Computed values

compound  symmetry  system  theory  remark  result
O vacancy with added N near the amorphous Al$_2$O$_3$/amorphous In$_3$GaZn$_2$O$_8$ interface  -  0.4 angstroms inside the Al$_2$O$_3$ (amorphous) from interface 1  HSE06  one site in one model  net spin moment, q = 0 1 μB; N–Al bond length, the shortest bond of the N atom, in charge state 0 1.84 Å; intrinsic atomic orbital (IAO) partial charge of N in charge state 0 -0.78 e; highest Hirshfeld atomic spin density, on N, q = 0 0.72 μB
amorphous SiO2 with 4.1 OH per nm²  -  reaction O-H* + Mo(MeCp)(CO)2(NO) → O-Mo(CO)2(NO)* + MeCpH (Mo(MeCp)(CO)2(NO) = dicarbonyl(methylcyclopentadienyl)(nitrosyl)molybdenum), 1.45 nm² cell  HSE06-D3(BJ)//r2SCAN+rVV10  r2SCAN+rVV10 missed its lab check on barriers; one patch of a glass that a learned potential made; the slab has a lower form  reaction barrier from the adsorbed state 1.87 eV; energy of the transition state with respect to the separated reactants 0.54 eV
removal of one fluorine atom from an isolated CHFCl$_2$ molecule to leave CHCl$_2$  -  -  ωB97M-V//ωB97X-D3(BJ)  not checked against measurements  bond dissociation energy (BDE) at 0 K 4.65 eV
Ge(100)(2×1) with two H atoms per dimer (one on each Ge)  -  etch step (*Ge)2(*GeH)GeH + CF2(g) → (*Ge)2GeH-CF2-*GeH (CF2 inserting into the Ge-Ge dimer bond), 1.28 nm² surface cell  HSE06-D3(BJ)//r2SCAN+rVV10 with a ωB97M-V cluster correction  not checked against measurements  adsorption energy ΔE$_{ads}$ of the unreacted species (more negative = more strongly bound) -0.16 eV; energy of reaction (infinitely separated reactants to product) -1.94 eV
wurtzite GaN  P63mc  Br on N's site, charge +2, no free-carrier scattering, 1e20 defects/cm³  HSE06 (partly with r2SCAN force constants) + T-matrix and Boltzmann transport  the same calculation in r2SCAN missed its lab check on dopants that give free carriers  average defect scattering rate of 1 THz phonons from mass contrast alone 0.040 ns⁻¹; average defect scattering rate of 1.5 THz phonons from mass contrast alone 0.21 ns⁻¹; average defect scattering rate of 2 THz phonons from mass contrast alone 0.74 ns⁻¹; average defect scattering rate of 3 THz phonons from mass contrast alone 5.3 ns⁻¹; average defect scattering rate of 4 THz phonons from mass contrast alone 27 ns⁻¹; average defect scattering rate of 6 THz phonons from mass contrast alone 14 ns⁻¹
bare Ru(0001)  -  reaction [C6H17N2Si]* + HfI4 → I* + [C6H17N2Si]HfI3* at a full inhibitor layer of bis(dimethylamino)dimethylsilane (bound by SiMe2(NMe2)2 → SiC6H17N2* + ½ H2; 1.9 per nm²), 1.57 nm² cell  r2SCAN+rVV10  not checked against measurements; a higher saddle may lie on the way; an unconfirmed saddle  energy of the transition state with respect to the separated reactants 0.01 eV; reaction barrier from the adsorbed state 0.51 eV
4H-silicon carbide  -  Zn substitutional on C (Zn$_{C}$), 4H, C(h) site, q = -1, S = 1/2  r2SCAN  rough, as its electronic state depends on the k-points  on-site force constant of Zn along the softest direction 18.1 eV/Å²; on-site force constant of Zn along the intermediate principal axis 23.4 eV/Å²; maximum principal value of the onsite force-constant tensor Φ$_{ii}$ of the zinc atom 23.6 eV/Å²
a-TiO$_2$ with an OH site density of 4.1 sites/nm²  -  reaction [C4H9S]* + Ru(tmm)(CO)3 → [C4H9S]Ru(tmm)(CO)2* + CO (Ru(tmm)(CO)3 = tricarbonyl(trimethylenemethane)ruthenium) at a full inhibitor layer of butanethiol (bound by BuSH + OH* → C4H9S* + H2O; 2.7 per nm²), 1.46 nm² supercell  rev-vdW-DF2//r2SCAN+rVV10  not checked against measurements; from a constrained structure, not a true saddle; one patch of a glass that a learned potential made  energy of the transition state with respect to the separated reactants 0.79 eV; reaction barrier from the adsorbed state 1.45 eV
Si(100)-(2×1) passivated with one Cl per dimer atom (two per dimer)  -  etch step Cl(g) → Cl (on the site's own Si), with the surface's Ge-Si (the named bond) parted (the first reaction of Cl• near the Si-Ge back bond of (*Ge)(*Si)SiCl2; once the site has reacted with 1 Cl2; Ge in place of one of the site's Si neighbours), 1.18 nm² surface cell  rev-vdW-DF2//r2SCAN+rVV10  not checked against measurements; includes the strain of a crowded layer; without the halogen atom's spin-orbit coupling  adsorption energy E$_{ads}$ prior to reaction, with negative values for exothermic adsorption -0.56 eV
RuAl(110) surface (CsCl prototype) with one nitrogen adatom per simulation cell  -  surface area per cell: 101 Å²  r2SCAN  -  avg. Al-N bond length, deposit–substrate 2.02 Å; avg. Ru-N bond length, deposit–substrate 1.84 Å
oxygen vacancy in amorphous In–Ga–Zn–O (In:Ga:Zn = 4:1:1)  -  mean value over samples  DD-PBE0 + transition-state theory with r2SCAN prefactors  a learned potential made the glass; not checked against measurements  log₁₀(D / cm² s⁻¹) at 100 °C for E$_F$ = E$_{CBM}$, including trapping at q = 0 -19.8; log₁₀(D / cm² s⁻¹) at 200 °C for E$_F$ = E$_{CBM}$, including trapping at q = 0 -15.8; log₁₀(D / cm² s⁻¹) at 300 °C for E$_F$ = E$_{CBM}$, including trapping at q = 0 -13.3; log₁₀(D / cm² s⁻¹) at 400 °C for E$_F$ = E$_{CBM}$, including trapping at q = 0 -11.5
Langmuir–Hinshelwood step acac(ad) + O(ad) → CH$_3$C(O)CHC(CH$_2$)O(ad) + OH(ad) on Co(0001)  -  acac: acetylacetonate  RPBE//rev-vdW-DF2  not checked against measurements  ΔE$_r$ (each adsorbed species calculated separately) 0.40 eV
the gas-phase dissociative electron attachment e⁻ + WCl3(NH2) → WCl2(NH2)⁻ + Cl  -  -  PBE0-D3(BJ)//ωB97X-D3(BJ)  not checked against measurements; a ground state's spin is unsure  thermochemical threshold E$_{th}$(0 K) 2.88 eV
dissociation of an isolated BCl$_2$Br molecule into BCl$_2$ and Br⁻ upon capture of a free electron  -  -  B2GP-PLYP-D3(BJ)//ωB97X-D3(BJ)  not checked against measurements  thermochemical threshold E$_{th}$(0 K) 0.98 eV
zinc-blende gallium phosphide  -  P interstitial (P$_{i}$), charge 0, spin 1/2, about Cs symmetry, nucleus: Ga with 4 P at 2.33 to 2.41 Å, 2.78 Å from the atom with the most spin, mean of 2 alike  r2SCAN on HSE06 geometries  -  net unpaired spin inside the atomic Voronoi polyhedron 0.015 electrons
Ni in place of one Al atom in the top plane of the Al-terminated Al3Ti(110) surface  -  -  rev-vdW-DF2  this method missed its lab check on pure metals  substitutional formation energy referenced to ferromagnetic solid Ni and to solid Al 0.57 eV; segregation energy relative to the equivalent site 5.4 Å below the surface (negative if this site is favored) 0.10 eV
scission of surface-bound Mo(CO)2(NO) into surface-bound Mo(CO)2 and NO on Mo(321)  -  -  harmonic transition-state theory on RPBE//rev-vdW-DF2  the saddle has no imaginary mode on a rigid slab  log10 of the rate constant of the forward reaction in s⁻¹ at 200 °C 7.5; log10 of the rate constant of the forward reaction in s⁻¹ at 300 °C 8.5; log10 of the rate constant of the forward reaction in s⁻¹ at 400 °C 9.1; log10(k$_{rev}$/s⁻¹) at 300 °C, per site at unit coverages 6.5
polar orthorhombic HfO$_2$ (space group Pca2₁)  -  +1% biaxially strained (011) film, homogeneous polarization reversal along the T-phase path  r2SCAN  not checked against measurements; the tetragonal structure is no minimum here, so the path may pass by others  energy barrier for polarization reversal 87.0 meV per formula unit; spontaneous polarization P$_s$ (half the switched charge along c) 49.3 μC cm⁻²
H:Si$_{0.5}$Ge$_{0.5}$(100)-(2×1) with both atoms of every dimer singly H-terminated  -  F atom (in F4S, which has no bond to the surface; bonded to S; F-S 1.69 Å; one of 2 alike) of reacted SF6 (split into F4S (with no bond to the surface) and 2 × F (on Si)), θ = 0.82 nm⁻²  r2SCAN+rVV10  one random arrangement of the alloy; other products may be lower  z coordinate relative to the highest non-hydrogen atom of the slab without adsorbate 1.7 Å
interstitial H near the interface of Si$_3$N$_4$ on the polar faces of Al$_{0.25}$Ga$_{0.75}$N  -  1.2 Å into the Al0.25Ga0.75N from interface 1, the metal face, (0001), of Al0.25Ga0.75N against Si3N4, bonded to 1 N at charge +1, bonded to 2 Al + 1 Ga at charge -1  HSE06  one site in one model; a metastable level; the H stays a proton, with its electrons on the stack's own atoms; its depth differs with its charge; this method missed its lab check  thermodynamic charge-state transition energy (0/-1) from the valence band top of Al$_{0.25}$Ga$_{0.75}$N 2.36 eV; E$_C$ − E$_t$ (0/-1, Al$_{0.25}$Ga$_{0.75}$N) 1.36 eV; ε(0/-1) − E$_{VBM}$, a-Si$_3$N$_4$ 1.61 eV; CTL (0/-1) depth below the a-Si$_3$N$_4$ CBM 2.83 eV
vacancy-compensated Ga-doped Hf$_{0.5}$Zr$_{0.5}$O$_2$ in the antipolar Pbca structure, 6.25% Ga on cation sites, 1.56% V_O on O sites  -  in-plane lattice fixed to the polar phase's (111) plane at +2% biaxial strain, most stable orientation of this phase, one Hf$_{15}$Zr$_{15}$Ga$_2$O$_{63}$ special quasirandom structure  r2SCAN  not checked against measurements  energy difference from the polar Pca2_1 film, E − E$_{film}$(Pca2_1) 9.6 meV per formula unit
a free-standing (100) film of 4 cation layers cut from polar orthorhombic (Pca21) Hf0.5Zr0.5O2  -  polar axis c, Hf and Zr in alternate planes, in-plane lattice relaxed, with areas as cut, bare, faces named by its polarization as cut  r2SCAN+rVV10  not checked against measurements; the film left that phase as it relaxed, and what it became depends on the search  ⟨d$_M$–O⟩ for μ_2-O at the positive polar surface 1.97 Å; average Bader charge on O atoms bonded to 2 cations at the positively polarized surface -1.24 e; ⟨d$_M$–O⟩ for μ_4-O at the positive polar surface 2.21 Å; average Bader charge on O atoms bonded to 4 cations at the positively polarized surface -1.37 e
amorphous MoO$_3$ slab with a surface OH density of 4.1 per nm², modeling the native oxide on molybdenum  -  reaction [C2H3O2]* + Ru(tmm)(CO)3 → [C2H3O2]Ru(tmm)(CO)2* + CO (Ru(tmm)(CO)3 = tricarbonyl(trimethylenemethane)ruthenium) at a full inhibitor layer of acetic acid (bound by AcOH + OH* → C2H3O2* + H2O; 4.1 per nm²), less one molecule per cell,, 10 Pa gas pressure, 1.46 nm² cell  transition-state theory on rev-vdW-DF2//r2SCAN+rVV10  not checked against measurements; a structure isn't fully relaxed; an unconfirmed saddle; one patch of a glass that a learned potential made; the reference layer relaxed to a lower form; with estimated vibrations  log10 of the site-normalized net reaction rate in s⁻¹ at 150 °C, with competing channels neglected -17.0; log10 of the site-normalized net reaction rate in s⁻¹ at 250 °C, with competing channels neglected -13.9; log10 of the site-normalized net reaction rate in s⁻¹ at 350 °C, with competing channels neglected -11.7
amorphous-phase InGaZnO$_4$  -  O atom (bonded to 4 In; 3.07 Å from the defect) at an O vacancy (charge 0; the missing O was bonded to 1 In, 1 Ga and 2 Zn; nearest metals In at 1.7 Å, Ga at 1.7 Å, Zn at 2.4 Å, Zn at 2.8 Å and In at 3.6 Å)  LAK on r2SCAN geometries  such values missed their lab check; a learned potential made the glass  NQCC C_Q for ¹⁷O -2.21 MHz